First-principles data

When a gold dopant on a cobalt site in HfCo2Al5 in I4/mmm (substituted fraction x = 1/8) is calculated with r2SCAN+rVV10 (remark: doubtful: it includes the strain energy of another functional's geometry), the energy of substitution is 0.7 eV.
We ran hybrid DFT (HSE06) on an antimony dopant on a tellurium site in SnTe2 in C2/m (substituted fraction x = 1/16) (remark: doubtful: it includes the strain energy of another functional's geometry) and found that its energy of substitution is 0.2 eV.
When a manganese dopant on a nickel site in PtNi3 in P63/mmc (substituted fraction x = 1/18) is calculated with hybrid DFT (HSE06) (remark: doubtful: it includes the strain energy of another functional's geometry), the energy of substitution is -0.6 eV.
When Mn substituting for Cu in MgHfNiCu in F-43m (1 in 8) is calculated with DFT (r2SCAN), the energy of substitution is 1.0 eV.
When a chlorine dopant on a tellurium site in Ge7S2Se4Te in R3m (substituted fraction x = 1/4) is calculated with DFT (r2SCAN), the energy of substitution is -0.1 eV.
When an arsenic dopant on a silicon site in cubic BaSi2 (substituted fraction x = 1/16) is calculated with DFT-PBEsol, the energy of substitution is -0.2 eV.
We ran PET-OMat-S (machine-learned potential) on a nickel dopant on a silver site in L12 Pt3Ag (substituted fraction x = 1/8) and found that its energy of substitution is -0.3 eV.
We ran DFT (LDA) on a titanium dopant on an indium site in chalcopyrite AgInS2 in I-42d (substituted fraction x = 1/10) (remark: doubtful: it includes the strain energy of another functional's geometry) and found that its energy of substitution is -1.2 eV.
When a phosphorus dopant on a sulfur site (next to 1 Ti and 2 Zr) in a sheet of Zr3TiS8 (substituted fraction x = 1/24) is calculated with DFT-PBEsol (remark: doubtful), the energy of substitution is 2.5 eV.
We ran hybrid DFT (HSE06) on a cadmium dopant on an indium site in Au3Ag7In2 in P2/m (substituted fraction x = 1/4) and found that its energy of substitution is 0.1 eV.
When an aluminum dopant on an iron site (site 2 of 5) in Fe5Co2Ni in R3m (substituted fraction x = 1/20) is calculated with DFT (r2SCAN), the energy of substitution is -0.8 eV.
We ran rMS-RPBEl on an iridium dopant on a rhodium site (14-fold site) in Rh3NiAl4 in P4/mmm (substituted fraction x = 1/12) (remark: doubtful: it includes the strain energy of another functional's geometry) and found that its energy of substitution is 0.3 eV.
We ran r2SCAN+rVV10 on Te substituting for Se in Zr3S5Se in P1 (1 in 4) and found that its energy of substitution is 0.9 eV.
When a titanium dopant on an aluminum site (site 9 of 9) in InAl9Sb10 in P1 (substituted fraction x = 1/18) is calculated with hybrid DFT (HSE06), the energy of substitution is 0.8 eV.
When a niobium dopant on a cadmium site in CdIn2O4 in I41/amd (substituted fraction x = 1/4) is calculated with DFT-PBEsol, the energy of substitution is -0.7 eV.
When a bismuth dopant on a selenium site (site 1 of 3) in a sheet of Hf2PtS3Se3 (substituted fraction x = 1/9) is calculated with DFT (r2SCAN), the energy of substitution is 2.0 eV.
We ran DFT-PBEsol on N substituting for O in CeZnPO in R-3m (1 in 8) and found that its energy of substitution is 2.9 eV.
We ran r2SCAN-L on Sb substituting for Te in Pb2CdSeTe2 in P-3m1 (1 in 8) (remark: doubtful: it includes the strain energy of another functional's geometry) and found that its energy of substitution is 1.5 eV.
When an aluminum dopant on a zinc site in Ni4Cu3Zn in I4/mmm (substituted fraction x = 1/4) is calculated with BEEF-vdW (remark: doubtful: it includes the strain energy of another functional's geometry), the energy of substitution is -1.3 eV.
When an iron dopant on a cobalt site in TiCoSi in P-62m (substituted fraction x = 1/9) is calculated with DFT-PBEsol, the energy of substitution is 0.2 eV.
We ran DFT-PBEsol on a germanium dopant on a silicon site in YMo2Si2C in P4/mmm (substituted fraction x = 1/16) and found that its energy of substitution is 0.3 eV.
When a fluorine dopant on an oxygen site (site 1 of 7) in ThTa2O7 in C2/m (substituted fraction x = 1/28) is calculated with hybrid DFT (HSE06) (remark: doubtful: it includes the strain energy of another functional's geometry), the energy of substitution is 1.1 eV.
When Ni substituting for Au in Rh3AuZn4 in Pmmm (1 in 4) is calculated with MACE-MPA-0 (machine-learned potential), the energy of substitution is 0.1 eV.
When an iron dopant on a ruthenium site in MnRu2As in Fm-3m (substituted fraction x = 1/16) is calculated with DFT-PBEsol, the energy of substitution is 0.0 eV.